Computed values

We ran TASK on r²SCAN geometries on GaP:S (F-43m, N_S = 3.9×10²⁰ cm⁻³, 1.56% of P sites) (periodic dopants in the neutral charge state, lattice vectors of the r2SCAN-relaxed undoped host, spin-orbit effects omitted) (remark: the same calculation in HSE06 missed its lab check) and found that its calculated change in the band gap on doping (between the host-like band edges) is -0.012 eV.

We ran RPBE//rev-vdW-DF2 on the reaction cyclo[CCHCHCHCHCH]* → cyclo[CCCHCHCHCH]* + H* on Ru/Si-terminated CsCl-type RuSi(110) precovered with 12.3 Si per nm² (slab area 0.97 × 10⁻¹⁴ cm² per cell) (remark: the surface itself rearranges; the barrier may be too high, as the path starts above the reactants' lowest state) and found that its activation barrier from the adsorbed reactant is 0.93 eV.

When aqueous [Ba(C3H2O4)(OH)(H2O)5]⁻ (distorted capped trigonal prismatic, singlet, ligand bound by 1 carboxyl O; ligand, in any protonation state: malonate) is calculated with B3LYP-D4/C-PCM with no outer waters, the highest harmonic wavenumber is 3850 cm-1.

We ran r2SCAN meta-GGA on the monoclinic β polymorph of Ga2O3 (C2/m) with Ga-site Re doping (site fraction 8.33%, dopant density 3.2×10²¹/cm³) (ordered array of neutral impurities, 6 nearest-neighbor O, pure host's r2SCAN lattice, spin-orbit coupling neglected) (remark: not checked against measurements; dopant states pin the Fermi level, so the carrier count is an estimate) and found that its mean energy of the second-lowest minority-spin Re d level in the conduction band (above the valence band edge) is 4.94 eV, its bottom of the second-lowest minority-spin Re d level in the conduction band (above the valence band edge) is 4.57 eV, its top of the second-lowest minority-spin Re d level in the conduction band (above the valence band edge) is 5.24 eV, its filling of the second-lowest minority-spin Re d level in the conduction band is 0.0 % and its share on Re of the second-lowest minority-spin Re d level in the conduction band is 76 %.

When the reaction AsH2C(CH3)3(g) → AsHC(CH3)3* + H* (dissociative adsorption) at two top atoms that face each other across a trough (bare Si and bare Si) on otherwise H-terminated Si(110) (slab model with a 1.25 nm² lateral cell) is calculated with HSE06-D3(BJ)//r²SCAN+rVV10 (remark: r2SCAN+rVV10 missed its lab check on barriers), the activation barrier (from the start of the path) is 0.40 eV, the transition-state energy (relative to the separated reactants) is -0.80 eV and the reverse barrier is 2.05 eV.

We ran r²SCAN + Kubo-Greenwood on PBEsol geometries on randomly placed interstitial C atoms in CoSi2 (Fm-3m) (2.9 per 100 lattice sites, begun on the site that a DFT search chose, atoms at rest, averaged over directions) (remark: not checked against measurements; the interstitials may not be on their most stable site; another site could change it twofold or more) and found that its residual resistivity is 29.2 μΩ cm and its residual resistivity per defect concentration is 10 μΩ cm per % of sites.

When an O vacancy occupied by a single H atom in amorphous In-Sn-Zn-O (In:Sn:Zn = 4:1:1) (averaged over sites) is calculated with r²SCAN + transition-state theory (remark: a learned potential made the glass; not checked against measurements; in r2SCAN it would probably ionise first at some sites), the log10 of the lowest-barrier hop's rate per second (charge +1, H moves among the metals, at 100 °C) is -6.8, the log10 of the lowest-barrier hop's rate per second (charge +1, H moves among the metals, at 250 °C) is -1.1 and the log10 of the lowest-barrier hop's rate per second (charge +1, H moves among the metals, at 400 °C) is 2.1.

When the aqueous cleavage of the Si-Si bond of Si(OH)-Si at a corner of a ten-atom cage cut from silicon and capped with H, as on a (111) face (a cluster model of silicon) by HF with H3O⁺ (3 further explicit waters, etchant at 1 mol/L, its parts already together, associative path) is calculated with PBE0-D3(BJ)/SMD//B3LYP-D4 (remark: this method missed its lab check; the change with temperature is unreliable; a lower path may exist), the log10 of the Eyring rate per bond in s⁻¹ (80 °C, 1 mol/L of preassociated etchant) is -5.8.